compound  functional  result
O/Ru(1 ML)/Os/Pd(111) (ε = +4%)  r2SCAN (VASP)  O adsorption energy at 1/4 ML -3.35 eV; O adsorption energy from 1/4 to 1/2 ML -2.57 eV; O adsorption energy from 1/2 to 1 ML -2.15 eV
oxygen on a monolayer of Pt on Ir on Pt(111) at +0.5% strain  PET-MAD (a learned potential)  O adsorption energy at 1/4 ML -2.13 eV; O adsorption energy from 1/4 to 1/2 ML -1.52 eV; O adsorption energy from 1/2 to 1 ML -0.475 eV; upright O vibration at 1/4 ML 452 cm⁻¹
oxygen adlayer on an Y(0001) slab strained by -4.5%  PET-MAD (a learned potential)  O adsorption energy at 1/4 ML -7.20 eV; O adsorption energy from 1/4 to 1/2 ML -7.04 eV; O adsorption energy from 1/2 to 1 ML -7.30 eV; upright O vibration at 1/4 ML 373 cm⁻¹
oxygen adlayer on an Ag(111) slab strained by +1.5%  PET-MAD (a learned potential)  O adsorption energy at 1/4 ML -1.52 eV; O adsorption energy from 1/4 to 1/2 ML -0.314 eV; O adsorption energy from 1/2 to 1 ML 1.02 eV; upright O vibration at 1/4 ML 352 cm⁻¹
palladium (111) surface with adsorbed O atoms  HSE06 (our DFT code)  O adsorption energy at 1/4 ML -1.15 eV; O adsorption energy from 1/4 to 1/2 ML -0.562 eV; O adsorption energy from 1/2 to 1 ML 1.06 eV; change in work function at 1/4 ML 0.62 eV
O adlayer on a monolayer Ni film on the Cu(111) substrate  HSE06 (VASP)  O adsorption energy at 1/4 ML -2.41 eV; O adsorption energy from 1/4 to 1/2 ML -1.57 eV; O adsorption energy from 1/2 to 1 ML 0.511 eV; change in work function at 1/4 ML 0.63 eV
atomic oxygen on a Fe monolayer on Ag/Fe(110) at a strain of +7%  r2SCAN (VASP)  O adsorption energy at 1/4 ML -4.18 eV; O adsorption energy from 1/4 to 1/2 ML -3.33 eV; O adsorption energy from 1/2 to 1 ML -1.54 eV; upright O vibration at 1/4 ML 291 cm⁻¹
oxygen on a monolayer of Pb on Pb on Sc(0001) at +3% strain  PET-MAD (a learned potential)  O adsorption energy at 1/4 ML -2.32 eV; O adsorption energy from 1/4 to 1/2 ML -2.61 eV; O adsorption energy from 1/2 to 1 ML -2.78 eV; upright O vibration at 1/4 ML 320 cm⁻¹
oxygen on a monolayer of Ir on Ru on Ir(111) at +1% strain  the mean of r2SCAN and BEEF-vdW  O adsorption energy at 1/4 ML -1.54 eV; O adsorption energy from 1/4 to 1/2 ML -0.971 eV; O adsorption energy from 1/2 to 1 ML -0.134 eV; change in work function at 1/4 ML 0.09 eV; upright O vibration at 1/4 ML 491 cm⁻¹; energy of swapping the top two layers under oxygen -0.19 eV/atom
atomic oxygen on an Al monolayer on W/Al(111) at a strain of +7%  PET-MAD (a learned potential)  O adsorption energy at 1/4 ML -5.32 eV; O adsorption energy from 1/4 to 1/2 ML -5.44 eV; O adsorption energy from 1/2 to 1 ML -6.23 eV; upright O vibration at 1/4 ML 294 cm⁻¹
oxygen on a monolayer of Re on Re on Nb(110) at -4.8% strain  PET-MAD (a learned potential)  O adsorption energy at 1/4 ML -4.60 eV; O adsorption energy from 1/4 to 1/2 ML -4.46 eV; O adsorption energy from 1/2 to 1 ML -3.79 eV; upright O vibration at 1/4 ML 523 cm⁻¹
atomic oxygen on an Os monolayer on Ir/Os(0001) at a strain of +4%  PET-MAD (a learned potential)  O adsorption energy at 1/4 ML -4.22 eV; O adsorption energy from 1/4 to 1/2 ML -3.42 eV; O adsorption energy from 1/2 to 1 ML -2.81 eV; upright O vibration at 1/4 ML 479 cm⁻¹
oxygen adlayer on a Th(111) slab strained by -1%  PET-MAD (a learned potential)  O adsorption energy at 1/4 ML -6.32 eV; O adsorption energy from 1/4 to 1/2 ML -6.37 eV; O adsorption energy from 1/2 to 1 ML -6.42 eV; upright O vibration at 1/4 ML 366 cm⁻¹
O/Al(1 ML)/Ti/W(110)  PET-MAD (a learned potential)  O adsorption energy at 1/4 ML -5.18 eV; O adsorption energy from 1/4 to 1/2 ML -5.34 eV; O adsorption energy from 1/2 to 1 ML -6.14 eV; upright O vibration at 1/4 ML 374 cm⁻¹
oxygen on a monolayer of Al on Re on Al(111) at -4.8% strain  PET-MAD (a learned potential)  O adsorption energy at 1/4 ML -5.48 eV; O adsorption energy from 1/4 to 1/2 ML -5.20 eV; O adsorption energy from 1/2 to 1 ML -6.05 eV; upright O vibration at 1/4 ML 430 cm⁻¹
atomic oxygen on an Os monolayer on Re/Os(0001) at a strain of +1%  PET-MAD (a learned potential)  O adsorption energy at 1/4 ML -3.69 eV; O adsorption energy from 1/4 to 1/2 ML -3.25 eV; O adsorption energy from 1/2 to 1 ML -2.48 eV; upright O vibration at 1/4 ML 511 cm⁻¹
O adlayer on a monolayer Cu film on the Ir(111) substrate  PET-MAD (a learned potential)  O adsorption energy at 1/4 ML -3.01 eV; O adsorption energy from 1/4 to 1/2 ML -1.98 eV; O adsorption energy from 1/2 to 1 ML -0.57 eV; upright O vibration at 1/4 ML 414 cm⁻¹
O/Al(1 ML)/Cu/Pt(111) (ε = -3%)  PET-MAD (a learned potential)  O adsorption energy at 1/4 ML -5.18 eV; O adsorption energy from 1/4 to 1/2 ML -5.45 eV; O adsorption energy from 1/2 to 1 ML -6.08 eV; upright O vibration at 1/4 ML 468 cm⁻¹
atomic oxygen on a Rh monolayer on Ag/Rh(111) at a strain of +2%  PET-MAD (a learned potential)  O adsorption energy at 1/4 ML -3.74 eV; O adsorption energy from 1/4 to 1/2 ML -2.98 eV; O adsorption energy from 1/2 to 1 ML -1.79 eV; upright O vibration at 1/4 ML 489 cm⁻¹
oxygen on a monolayer of Al on Mo on Al(111) at +2% strain  PET-MAD (a learned potential)  O adsorption energy at 1/4 ML -5.53 eV; O adsorption energy from 1/4 to 1/2 ML -5.44 eV; O adsorption energy from 1/2 to 1 ML -6.42 eV; upright O vibration at 1/4 ML 349 cm⁻¹
O/Pd(1 ML)/Ni/Co(0001) (ε = +1.5%)  PET-MAD (a learned potential)  O adsorption energy at 1/4 ML -2.30 eV; O adsorption energy from 1/4 to 1/2 ML -0.524 eV; O adsorption energy from 1/2 to 1 ML 2.33 eV; upright O vibration at 1/4 ML 347 cm⁻¹
oxygen adlayer on a Cu(111) slab strained by +2%  the mean of r2SCAN and BEEF-vdW  O adsorption energy at 1/4 ML -1.64 eV; O adsorption energy from 1/4 to 1/2 ML -0.394 eV; O adsorption energy from 1/2 to 1 ML 1.01 eV; change in work function at 1/4 ML 1.01 eV; upright O vibration at 1/4 ML 439 cm⁻¹; energy of swapping the top two layers under oxygen 0.00 eV/atom
O adlayer on a monolayer Li film on the Ir(111) substrate  PET-MAD (a learned potential)  O adsorption energy at 1/4 ML -4.93 eV; O adsorption energy from 1/4 to 1/2 ML -4.57 eV; O adsorption energy from 1/2 to 1 ML 3.35 eV; upright O vibration at 1/4 ML 195 cm⁻¹
O/Pt(1 ML)/Ag/Au(111)  RPA (GPAW)  O adsorption energy at 1/4 ML -1.57 eV; O adsorption energy from 1/4 to 1/2 ML -0.802 eV; O adsorption energy from 1/2 to 1 ML 0.475 eV
oxygen on a monolayer of Pd on Ru(0001) at +1.2% strain  HSE06 (VASP)  O adsorption energy at 1/4 ML -0.543 eV; O adsorption energy from 1/4 to 1/2 ML 0.115 eV; change in work function at 1/4 ML 1.11 eV
oxygen adlayer on a Rh(111) slab strained by +3%  r2SCAN (our DFT code, four layers)  O adsorption energy at 1/4 ML -2.25 eV; upright O vibration at 1/4 ML 417 cm⁻¹
oxygen on Hf(0001)  r2SCAN (our DFT code)  O adsorption energy at 1/4 ML -6.39 eV; O adsorption energy from 1/4 to 1/2 ML -6.25 eV; O adsorption energy from 1/2 to 1 ML -5.64 eV; change in work function at 1/4 ML -0.18 eV; upright O vibration at 1/4 ML 446 cm⁻¹
oxygen adlayer on an Al(111) slab strained by +8%  r2SCAN (VASP, four layers)  O adsorption energy at 1/4 ML -4.65 eV; O adsorption energy from 1/4 to 1/2 ML -5.16 eV; O adsorption energy from 1/2 to 1 ML -5.58 eV; change in work function at 1/4 ML -0.16 eV
oxygen adlayer on an Ir(111) slab strained by -1.3%  RPA (GPAW)  O adsorption energy at 1/4 ML -1.59 eV; O adsorption energy from 1/4 to 1/2 ML -1.27 eV; O adsorption energy from 1/2 to 1 ML -0.188 eV
oxygen on Nb(110) at +1.5% strain  r2SCAN (our DFT code)  O adsorption energy at 1/4 ML -5.27 eV; O adsorption energy from 1/4 to 1/2 ML -4.96 eV; O adsorption energy from 1/2 to 1 ML -4.11 eV; upright O vibration at 1/4 ML 480 cm⁻¹
O/Cu(1 ML)/Rh/Ru(0001) (ε = +1%)  PET-MAD (a learned potential)  O adsorption energy at 1/4 ML -2.99 eV; O adsorption energy from 1/4 to 1/2 ML -2.05 eV; O adsorption energy from 1/2 to 1 ML -0.531 eV; upright O vibration at 1/4 ML 372 cm⁻¹
gold (111) surface with adsorbed O atoms  r2SCAN (our DFT code)  O adsorption energy at 1/4 ML -0.0843 eV; change in work function at 1/4 ML 0.46 eV; upright O vibration at 1/4 ML 370 cm⁻¹